Calculated properties

## NbV2TiSi8 (space group Pmm2)
MACE-MPA-0 (machine-learned potential) results
shear modulus (VRH average): 94.38 GPa
Hill-averaged Young's modulus: 232.7 GPa
ν_VRH: 0.233
longitudinal sound velocity vl (polycrystalline): 7.578 km s⁻¹
transverse acoustic velocity vT in polycrystalline form: 4.473 km s⁻¹
elastic-constant Debye temperature TD: 616.5 K

## VTaC2 (space group P3m1)
PET-OMat-S (machine-learned potential) results
cell volume per atom: 12.6 Å3/atom